Calculated properties

| crystal | symmetry | system | functional | remark | result |
|---|---|---|---|---|---|
| pristine Mo(110) | - | band of the wag of H bonded to Mo and Si (one mode per cell) at the reacting site before the step Cl* + SiH3* → SiH3Cl (earlier: SiH3Cl dissociates at its bond to Cl), 1.1 nm² per periodic cell | rev-vdW-DF2 | such values missed their lab check in r2SCAN+rVV10 | harm. freq. 349 1/cm |
| GaN | - | F–Be defect pair ($\mathrm{F_{N}}$–$\mathrm{Be_{Ga}}$), charge +1, Cs symmetry, local vibrational mode: the highest of 5 | RPBE at r2SCAN's lattice | - | harm. freq. 814 1/cm |
| amorphous SiO$_{2}$ surface with 4.1 OH groups per nm² | - | gain peak (mostly the antisymmetric deformation of CH3 bonded to O) in the infrared difference spectrum (after less before, reacting groups only, field normal to the surface, 20 cm-1 line width) of the step O-H* + O-Hf(OMe)3* → (O)2Hf(OMe)2* + MeOH (earlier: Hf(OMe)4 monomer binds at O-H and loses OMe as MeOH), 1.5 nm² per periodic cell | r2SCAN+rVV10 | such values missed their lab check in r2SCAN+rVV10; one small patch, and a learned potential made the glass; the product may have lower forms | harm. freq. 1502 1/cm |
| cubic BAs | - | H–Si defect pair ($\mathrm{H_{i}}$–$\mathrm{Si_{As}}$), charge 0, Cs symmetry, local vibrational mode: the 8th highest of 9, in a phonon gap | r2SCAN meta-GGA | its lab check passed, but had no case like this | harm. freq. 358 1/cm; harmonic frequency with the defect's ²⁸Si replaced by ³⁰Si 352 1/cm |
| GaAs | - | Be–As defect pair ($\mathrm{Be_{Ga}}$–$\mathrm{As_{Ga}}$), charge 0, Cs symmetry, local vibrational mode: the highest of 3 | PBEsol at r2SCAN's lattice | - | vibrational wavenumber in the harmonic approximation using a cell with 64 sites and a single k point 474 1/cm |
| bixbyite In$_{2}$O$_{3}$ | No. 206 | F–C defect pair ($\mathrm{F_{O}}$–$\mathrm{C_{O}}$), charge -1, C1 symmetry, local vibrational mode: the 3rd highest of 3, in a phonon gap | PBEsol at r2SCAN's lattice | its lab check passed, but had no case like this | harm. freq. 270 1/cm |
| (0001)-oriented β-Si$_{3}$N$_{4}$ with 6.0 NH$_{2}$ and 6.0 NH surface species per nm² | - | band of the symmetric Si-N stretch of NH bonded to two Si (mixed with the rock of SiH3 bonded to N; skeletal bend at SiH3 bonded to N; one mode per cell) at the reacting site after the step N-H* + SiH3(NiPr2) → N-SiH3* + HNiPr2, 1.5 nm² per periodic cell | r2SCAN+rVV10 | such values missed their lab check in r2SCAN+rVV10; the product may have lower forms | harm. freq. 805 1/cm |
| Si(100)-(2×1)-H phase with all dimers doubly occupied as H–Si–Si–H | - | band of the C-N stretch of N bonded to C and Mo (mixed with the symmetric Mo-N stretch of N bonded to C and Mo; the highest in wavenumber of 3 such; one mode per cell) at the reacting site after the step Si-H* + Mo(NtBu)2(NMe2)2 → Si-Mo(NtBu)2(NMe2)* + HNMe2, 1.2 nm² per periodic cell | rev-vdW-DF2 | the product may have lower forms | harm. freq. 1220 1/cm |
| hydroxylated ($\bar{1}$11) surface of monoclinic HfO$_{2}$ with 2.3 terminal OH/nm² and 2.3 bridging OH/nm² | - | band of the wag of CH2 bonded to two C (one mode per cell) at the reacting site after the step O-H* + Si(nPr)Cl3 → O-Si(nPr)Cl2* + HCl, 1.3 nm² per periodic cell | rev-vdW-DF2 | such values missed their lab check in r2SCAN+rVV10; the product may have lower forms | harm. freq. 1312 1/cm |
| bare Ru(0001) | - | band of the symmetric W-C stretch of C bonded to O and W (one mode per cell) at the reacting site after the step W(CO)6 → W(CO)5* + CO*, 1.0 nm² cell | r2SCAN+rVV10 | such values missed their lab check in r2SCAN+rVV10; the product may have lower forms | harm. freq. 440 1/cm |
| ordered Hf$_{0.5}$Zr$_{0.5}$O$_{2}$ | No. 7 | Si–La defect pair ($\mathrm{Si_{Hf}}$–$\mathrm{La_{Zr}}$), polar orthorhombic phase, Hf and Zr in alternate (001) planes, charge -1, C1 symmetry, local vibrational mode: the highest of 3, mainly a stretch of O-Si | RPBE at r2SCAN's lattice | its lab check passed, but had no case like this | harm. freq. 826 1/cm |
| hexagonal GeO$_{2}$ | - | N–N defect pair ($\mathrm{N_{O}}$–$\mathrm{N_{O}}$), charge +1, C1 symmetry, local vibrational mode: the highest of 5, mainly a stretch of N-N | PBEsol at r2SCAN's lattice | its lab check passed, but had no case like this | harm. freq. 1159 1/cm |